Q: What does HISS give for LaSc2Ga3 (P4/mmm)?
A: The DOS within ~0.2 eV of EF is 0.357 states/eV per atom, the Voigt–Reuss–Hill shear modulus is 44.95 GPa, the isotropic Young's modulus in the Voigt–Reuss–Hill (VRH) scheme is 112.1 GPa, the elastic stiffness constant C11 is 102.0 GPa, the elastic stiffness constant C12 is 61.87 GPa and the elastic stiffness constant C13 is 55.07 GPa.